First-principles data

Ni3Sn4 (space group C2/m) was studied in PBEsol+DMFT, where its calculated electronic band gap equals 0.00 eV. Measurements on Ni3Sn4 (C2/m) find a band gap of 0 eV (metallic, no gap).
half-Heusler GePtTi (space group No. 216) (-1.2% biaxial strain in the (110) plane) was studied in GGA-PBEsol (remark: doubtful), where its electron effective mass m* equals 0.52 m_e.
Within HSE, LaCuAuGa2 intermetallic (space group No. 119) is found to have a heat of formation of -0.60 eV atom⁻¹.
C7H5N (space group No. 7) was studied in rVV10 (remark: doubtful), where its hole conductivity effective mass (directional harmonic mean) equals 7.721 m_e.
Within GGA-PBEsol, Pt3Ni4 intermetallic (space group No. 146) (remark: without LO-TO splitting) is found to have a highest optical phonon frequency at Γ of 234 cm⁻¹.
BrI3Rb2Sn (space group No. 107) was studied in OFR2, where its calculated Eg^dir equals 1.025 eV.
CoCuAl intermetallic (space group No. 107) (at 8 GPa) was studied in HSE, where its atomic volume equals 11.1 Å3/atom.
RuCu3Ni5 (space group I-4m2) was studied in PET-OMat-S (machine-learned potential), where its atomic volume equals 13.7 Å3/atom.
Within HSE06+BSE, Cl6CsI (space group No. 148) is found to have a 50th-percentile optical transition energy of 7.279 eV.
ClI2Na3 (space group No. 44) was studied in TASK (remark: doubtful), where its hole conductivity effective mass (directional harmonic mean) equals 2.035 m_e.
the tin telluride SnTe2 (space group No. 227) was studied in GGA-PBEsol, where its atomic volume equals 30.4 Å3/atom.
Within r²SCAN, the calcium cadmium oxide Ca2CdO3 (space group No. 71) is found to have an atomic volume of 13.6 Å3/atom.
Within r²SCAN, La2Pd2Au3 (space group C2/m) (+1.5% biaxial strain in the (010) plane) is found to have a longest center-to-vertex distance in the Au coordination polyhedron of 3.323 Å and a perpendicular strain ε⊥ along the (010) normal of -1.927 %.
Sb4Se3 (space group No. 166) (-3% biaxial strain in the (0001) plane) was studied in HSE06+D3(BJ), where its elastic strain energy equals 13.29 meV per atom and its mean in-plane stress (negative in compression) equals -2.797 GPa.
Within SCAN+rVV10, Sr2PdLiAs2 (space group Pmma) (remark: doubtful: it includes the strain energy of another functional's geometry) is found to have a heat of formation of -1.08 eV atom⁻¹.
Within HSE03, the niobium molybdenum carbide Nb3MoC4 (space group No. 166) is found to have an atomic volume of 10.8 Å3/atom.